tetragonal ZrTiSi [P4/nmm] by WC (remark: doubtful: it includes the strain energy of another functional's geometry) => energy relative to the P-62m phase 19.69 meV atom⁻¹
tetragonal Ti2Si [P4/nmm] by WC (remark: doubtful: it includes the strain energy of another functional's geometry) => energy relative to the P-62m phase 53.38 meV atom⁻¹
tetragonal Ti2Ge [I4/mmm] by rVV10 (remark: doubtful: it includes the strain energy of another functional's geometry) => energy relative to the P-62m phase 29.06 meV atom⁻¹
tetragonal CaCuAl [I4/mmm] by LDA (VWN) (remark: doubtful: it includes the strain energy of another functional's geometry) => energy relative to the P-62m phase 17.78 meV atom⁻¹